Calculated properties

* MgBe₂Te₃ in Cc, monoclinic: r²SCAN+rVV10 average QTAIM atomic volume of Mg 7.3 Å³, average QTAIM atomic volume of Be 3.1 Å³, average QTAIM atomic volume of Te 46.9 Å³
* Sr2O(OH)2 in P-3m1: r²SCAN+rVV10 ΔE(VB1–VB2) 0.00 eV
* Ag4Au4In in I4/mmm: r²SCAN unscreened plasma energy of the conduction electrons 7.63 eV, plasmonic figure of merit −ε′/ε″ at 633 nm 4.0, opaque-surface solar absorptance α_sol 16 %, visible light transmittance of a 10 nm film 50 %, hyperbolic bandwidth 0.00 eV, mean interband ε″ (800–2500 nm) 28
* DyCrTeO₆ in P3̄1c, trigonal: r²SCAN+U bulk modulus K 166 GPa
* KCuPuSeS₂ in P2₁/m, monoclinic: r²SCAN+rVV10 degree of transport spin polarisation -33 %
* Cu2ZnGeSe2S2 in Pmn21: r²SCAN shifted to the HSE06 gap static index of refraction (electronic only) 2.76, high-frequency relative permittivity 7.62, index of refraction at 589 nm 3.08, long-wavelength refractive-index anisotropy 0.055, birefringence at 589 nm 0.189, absorption threshold for vertical transitions at α = 1 μm⁻¹ 1.60 eV
* PdPt₆Zn₂ in C2/m, monoclinic: r²SCAN optical dielectric constant (real part, 633 nm) -12, absorptive part ε2 of the complex permittivity for 633 nm light 19
* YScNiIr in F4̄3m, cubic: r²SCAN unscreened plasma energy of the conduction electrons 5.46 eV, lowest volume plasmon energy Ep 12.61 eV, plasmonic figure of merit −ε′/ε″ at 633 nm 0.35, opaque-surface solar absorptance α_sol 42 %, visible light transmittance of a 10 nm film 45 %, mean interband ε″ (800–2500 nm) 31
* CsHSO₄ in P2₁/c, monoclinic: r²SCAN minimum H–O interatomic distance 1.01 Å, minimum S–O interatomic distance 1.45 Å, minimum Cs–O interatomic distance 3.11 Å
* ScRuPtZn in Pmmm, orthorhombic: r²SCAN CIELAB lightness L* 79, CIELAB a* (+ red, − green) -3, CIELAB b* (+ yellow, − blue) 2, chroma in the CIE L*a*b* colour space 4
* Ta₄GaSi in P4/mcc, tetragonal: r²SCAN bulk modulus K 214 GPa
* Cs₆Br₂ClF₃ in C2/m, monoclinic: r²SCAN+rVV10 shifted to the HSE06 gap static index of refraction (electronic only) 1.61, high-frequency relative permittivity 2.60, index of refraction at 589 nm 1.63, long-wavelength refractive-index anisotropy 0.023, birefringence at 589 nm 0.025, Abbe number 47
* Cu₄SbP₁₀ in R3m, rhombohedral: r²SCAN electronic density of states N(EF) with SO coupling 0.20 per eV per atom
* Zr3Fe2 in P4/mmm: r²SCAN DOS(EF) 0.78 per eV per atom
* YBiS in P4/nmm: HSE06 calculated electronic band gap 0.00 eV
* BaZr4Se8 in R-3m: r²SCAN+rVV10 hyperbolic bandwidth 0.81 eV, mean interband ε″ (800–2500 nm) 0.38